Calculated properties

SnCSi6 in P-42m (-1.5% biaxial strain in the (001) plane, other dimensions held) was studied in SevenNet-l3i5 (machine-learned potential), where its strain energy equals 5.625 meV per atom and its direction-averaged in-plane stress σip (positive for tension) equals -3.240 GPa.

MgHgI4 in No. 115 ((001) in-plane biaxial strain of +1.5%) was studied in optB88-vdW, where its strain energy equals 1.057 meV per atom and its direction-averaged in-plane stress σip (positive for tension) equals 0.271 GPa.